DFT results

formula & space group & method & result \\
\hline
CaMoO₃ & No. 62 & r2SCAN meta-GGA & largest atom-resolved magnetic moment 0.86 μ_B; magnetization 0.00 T; modulus of the electron spin polarization P(EF) 0.0 %; energy change from FM to the most stable non-FM ordering -90 meV per magnetic atom \\
orthorhombic ammonia borane & - & r2SCAN+rVV10 & formation energy from the elements -0.31 eV/atom \\